DFT results

r²SCAN predicts that TaIrCoAl (R3m) has a conduction-band effective mass of 0.30 m_0.
rSCAN predicts that AuCs2I (Fm-3m, No. 225) has a conduction-band effective mass of 0.39 m_0.
SCAN+rVV10 predicts that SnIn2TeO8 (Cmmm, No. 65) has a conduction-band effective mass of 0.22 m_0.
HLE16 gives NaAu3ZrSe4 (P-43m) a conduction-band effective mass of 0.25 m_0.
r²SCAN predicts that Cd4SbAsBr2 (I-4, No. 82) has a conduction-band effective mass of 0.11 m_0.
LDA (VWN) gives La4O4TeS (Cmmm, No. 65) a conduction-band effective mass of 0.63 m_0.
GGA-PBEsol gives ZnHg2Mg2S5 (R3m, No. 160) a conduction-band effective mass of 0.10 m_0.
r²SCAN predicts that GaNbO4 (Cmcm) has a conduction-band effective mass of 0.91 m_0.
TASK predicts that Ac4N2O3 (C2/m, No. 12) has a conduction-band effective mass of 0.90 m_0.
r2SCAN+D3(BJ) gives W2MoN6 (C222, No. 21) a conduction-band effective mass of 0.26 m_0.
WC predicts that Al3GaP3Sb (Pmm2, No. 25) (remark: doubtful) has a conduction-band effective mass of 0.30 m_0.
r²SCAN gives Li2InGaO4 (I-4) a conduction-band effective mass of 0.38 m_0.